Mn_Co in Fe₃CoP₄ (Pm) (1/4 substitution) was studied in GGA-PBEsol, where its lattice constant a equals 5.059 Å, its lattice constant b equals 3.070 Å, its lattice constant c equals 5.656 Å, its mean distance from the doped site to its 10 nearest neighbours equals 2.436 Å and its change in volume per atom equals 0.146 %.
Within GGA-PBEsol, Ti₂V₂Mn (I4/mmm) is found to have an energy of formation of -0.10 eV per atom.
V₂SnPt₂Se₁₀ (Cm) was studied in rVV10, where its energy of formation equals -0.43 eV per atom.
Within mBEEF, the (100) surface of Rh2PdSn (I4/mmm) (8.1 Å film) (remark: doubtful: it includes the strain energy of another functional's geometry) is found to have a surface energy of 1.56 J/m².
pyrite-type GeN₂ (110) (6.6 Å thick film) was studied in DFT-LDA, where its calculated band gap equals 0.00 eV.
Ba₂AgHg₃Ga₆ (P6̄m2) was studied in r²SCAN (remark: doubtful), where its energy of mixing from BaAg2Ga3 and BaHg2Ga3 in the P6/mmm structure equals -4.194 meV/atom.
The (100) surface of Rb4IrO4 (I4/m) (4.1 Å film) was studied in GGA-PBEsol (remark: not the ground state), where its net moment equals 0.31 μB per atom.
Within HSE, Sc₂CuAgO₄ (P2/m) is found to have a volume of 13.4 Å³ per atom.